Computed values

According to HSE06+SOC, hole-type charge carriers in cubic Ca<sub>6</sub>ZrS<sub>8</sub> in Fm-3m has a maximum PF/τ at 300 K with a Seebeck coefficient of at least 100 μV/K in magnitude of 9.0 ×10¹⁰ W/(m K² s).
According to r²SCAN+SOC, conduction electrons in cubic Sc<sub>2</sub>Ge<sub>2</sub>O<sub>7</sub> in Fd-3m has a (S²σ/τ)_max at T = 300 K of 23 ×10¹⁰ W/(m K² s), a (S²σ/τ)_max at T = 600 K of 30 ×10¹⁰ W/(m K² s) and a (S²σ/τ)_max at T = 900 K of 32 ×10¹⁰ W/(m K² s).
According to HSE06+SOC, electrons in vacancy-ordered double perovskite Cs2TeCl6 in Fm-3m has a (S²σ/τ)_max at T = 300 K of 14 ×10¹⁰ W/(m K² s), a (S²σ/τ)_max at T = 600 K of 25 ×10¹⁰ W/(m K² s) and a (S²σ/τ)_max at T = 900 K of 26 ×10¹⁰ W/(m K² s).
At the HSE06+SOC level, conduction electrons in monoclinic Ag<sub>2</sub>HgGeTe<sub>3</sub>Se in Cm shows a (S²σ/τ)_max at T = 300 K of 4.2 ×10¹⁰ W/(m K² s), a (S²σ/τ)_max at T = 600 K of 15 ×10¹⁰ W/(m K² s) and a (S²σ/τ)_max at T = 900 K of 28 ×10¹⁰ W/(m K² s).
At the HSE06+SOC level, conduction electrons in hexagonal Ba<sub>3</sub>Sr<sub>3</sub>As<sub>4</sub>P<sub>2</sub> in P-62m shows a (S²σ/τ)_max at T = 300 K of 5.4 ×10¹⁰ W/(m K² s), a (S²σ/τ)_max at T = 600 K of 18 ×10¹⁰ W/(m K² s) and a (S²σ/τ)_max at T = 900 K of 37 ×10¹⁰ W/(m K² s).
According to r²SCAN+SOC, electrons in Ga5As2PS3 in Pmm2 has a (S²σ/τ)_max at T = 300 K of 5.2 ×10¹⁰ W/(m K² s), a (S²σ/τ)_max at T = 600 K of 17 ×10¹⁰ W/(m K² s) and a (S²σ/τ)_max at T = 900 K of 38 ×10¹⁰ W/(m K² s).
According to HSE06+SOC, holes in La2CrO6 in C2/c has a (S²σ/τ)_max at T = 300 K of 23 ×10¹⁰ W/(m K² s), a (S²σ/τ)_max at T = 600 K of 25 ×10¹⁰ W/(m K² s) and a (S²σ/τ)_max at T = 900 K of 23 ×10¹⁰ W/(m K² s).
At the r²SCAN+SOC level, conduction electrons in rhombohedral Y<sub>6</sub>WO<sub>12</sub> in R-3 (remark: The electrons are so heavy that they may hop rather than move in bands, which the calculation assumes) shows a (S²σ/τ)_max at T = 300 K of 3.0 ×10¹⁰ W/(m K² s), a (S²σ/τ)_max at T = 600 K of 2.0 ×10¹⁰ W/(m K² s) and a (S²σ/τ)_max at T = 900 K of 1.6 ×10¹⁰ W/(m K² s).
According to r²SCAN+SOC, hole-type charge carriers in orthorhombic SrYCuSe<sub>2</sub>S in Cmcm has a (S²σ/τ)_max at T = 300 K of 7.2 ×10¹⁰ W/(m K² s), a (S²σ/τ)_max at T = 600 K of 22 ×10¹⁰ W/(m K² s) and a (S²σ/τ)_max at T = 900 K of 35 ×10¹⁰ W/(m K² s).
According to r²SCAN+SOC, electrons in cubic CsPbF3 in Pm-3m has a (S²σ/τ)_max at T = 300 K of 2.5 ×10¹⁰ W/(m K² s), a (S²σ/τ)_max at T = 600 K of 6.8 ×10¹⁰ W/(m K² s) and a (S²σ/τ)_max at T = 900 K of 12 ×10¹⁰ W/(m K² s).
At the HSE06+SOC level, conduction electrons in hexagonal BaCdGe in P6<sub>3</sub>/mmc shows a (S²σ/τ)_max at T = 300 K of 8.5 ×10¹⁰ W/(m K² s), a (S²σ/τ)_max at T = 600 K of 29 ×10¹⁰ W/(m K² s) and a (S²σ/τ)_max at T = 900 K of 47 ×10¹⁰ W/(m K² s).
At the r²SCAN+SOC level, conduction electrons in orthorhombic ordered Sr<sub>0.75</sub>Ca<sub>0.25</sub>Te in Cmmm shows a (S²σ/τ)_max at T = 300 K of 10 ×10¹⁰ W/(m K² s), a (S²σ/τ)_max at T = 600 K of 28 ×10¹⁰ W/(m K² s) and a (S²σ/τ)_max at T = 900 K of 51 ×10¹⁰ W/(m K² s).
At the HSE06+SOC level, conduction electrons in trigonal LaInTeO<sub>6</sub> in P-31c shows a (S²σ/τ)_max at T = 300 K of 2.7 ×10¹⁰ W/(m K² s), a (S²σ/τ)_max at T = 600 K of 7.8 ×10¹⁰ W/(m K² s) and a (S²σ/τ)_max at T = 900 K of 14 ×10¹⁰ W/(m K² s).
According to HSE06+SOC, conduction electrons in tetragonal AgGaAl<sub>4</sub>S<sub>8</sub> in P-42m has a maximum PF/τ at 300 K with a Seebeck coefficient of at least 100 μV/K in magnitude of 9.9 ×10¹⁰ W/(m K² s).
At the r²SCAN+SOC level, hole-type charge carriers in monoclinic AgCdInSe<sub>3</sub> in Cm (remark: The undoped crystal's own electrons and holes change the coefficient by 10 μV/K or more up to 10¹⁸ per cm³ at 300 K, up to 10¹⁹ at 600 K and up to 10²⁰ at 900 K, and the second set's often at heavier doping and lower temperature too. Those values, of which some even have their sign reversed, hang on the gap, and on giving electrons and holes the same relaxation time. r2SCAN usually makes a gap too narrow. HSE06 gives these bands a gap of 0.71 eV) shows a (S²σ/τ)_max at T = 300 K of 12 ×10¹⁰ W/(m K² s), a (S²σ/τ)_max at T = 600 K of 21 ×10¹⁰ W/(m K² s) and a (S²σ/τ)_max at T = 900 K of 29 ×10¹⁰ W/(m K² s).
According to r²SCAN+SOC, holes in SrZnCl4 in I41/a has a (S²σ/τ)_max at T = 300 K of 12 ×10¹⁰ W/(m K² s), a (S²σ/τ)_max at T = 600 K of 18 ×10¹⁰ W/(m K² s) and a (S²σ/τ)_max at T = 900 K of 18 ×10¹⁰ W/(m K² s).